{"compound": "methylated amorphous SiO2 (a model of SiOCH), with 2.8 Si-CH3 and 1.4 OH per nm²", "system": "reaction O-H* + TiI4 → O-TiI3* + HI, 1.45 nm² cell", "method": "r²SCAN+rVV10", "remark": "one patch of a glass that a learned potential made; the slab may have a lower form", "Bader partial charge on the reacting O atom in the transition-state structure [e]": -1.41, "Bader partial charge on the reacting H atom in the transition-state structure [e]": 0.36, "Bader partial charge on the reacting Ti atom in the transition-state structure [e]": 1.82, "Bader partial charge on the reacting I atom in the transition-state structure [e]": -0.39}